First-principles data

Crystal & Space group & Case & Functional & Remark & top zone-centre optical mode [cm⁻¹] \\
\hline
TiGaSi & Cmcm, No. 63 & +0.8% uniaxial strain parallel to [010] & CHGNet 0.3.0 (machine-learned potential) & without LO-TO splitting & 363 \\
ordered Hf$_{0.5}$Ti$_{0.5}$N & P-3m1, No. 164 & - & GGA-PBEsol & without LO-TO splitting & 686 \\
TlMgScI$_{2}$Br$_{4}$ & C2, No. 5 & - & GGA-PBEsol & without LO-TO splitting & 269 \\
Ga$_{3}$BP$_{3}$Sb & Amm2, No. 38 & - & MACE-MPA-0 (machine-learned potential) & without LO-TO splitting & 431 \\
Sb$_{2}$O$_{5}$ & Fdd2, No. 43 & under biaxial strain of +2% in the (001) plane, other dimensions fixed & r²SCAN & without LO-TO splitting & 880 \\
TaTiN2 & Pmn21 & - & GGA-PBEsol & without LO-TO splitting & 627 \\
MgSc$_{3}$O & Pm-3m, No. 221 & [110], [001] shear strain component = +4.5% & GGA-PBEsol & without LO-TO splitting & 422 \\
YPt3P & P4mm & - & HSE & without LO-TO splitting & 457 \\
MoNiAl$_{2}$ & Fm-3m, No. 225 & +1% biaxial strain parallel to (001) & LDA & without LO-TO splitting & 335 \\
ZrSi2-type HfSi$_{2}$ & - & +1% biaxial strain parallel to (010) & PET-OMat-S (machine-learned potential) & without LO-TO splitting & 407 \\
CrCu$_{4}$In & F-43m, No. 216 & - & PET-OMat-S (machine-learned potential) & without LO-TO splitting & 323 \\
GeSi3O8 & C2/m & - & GGA-PBEsol & without LO-TO splitting & 897 \\
Ta$_{6}$Nb & R-3, No. 148 & - & MACE-MPA-0 (machine-learned potential) & without LO-TO splitting & 154 \\
Cu$_{6}$TeSe$_{6}$ & R-3m, No. 166 & - & SevenNet-l3i5 (machine-learned potential) & without LO-TO splitting & 204 \\
In$_{3}$Ga$_{2}$Bi$_{2}$ & C2/m, No. 12 & - & GGA-PBEsol & without LO-TO splitting & 206 \\
In$_{2}$GaPSb$_{2}$ & I-4m2, No. 119 & - & PET-OMAD-S (machine-learned potential) & without LO-TO splitting & 284 \\